DFT results

Calculations on a sheet of HfSn2SiO6 (R3) (3 layers thick) with HSE06 hybrid DFT (remark: doubtful) yield an electron affinity of 2.06 eV. With MACE-MPA-0 (machine-learned potential), we obtain for the neutral V_La defect in Ir4La2GeSi3 (P-4m2) (30-atom host supercell, chemical potentials taken from the elemental phases) a formation enthalpy of 4.42 eV.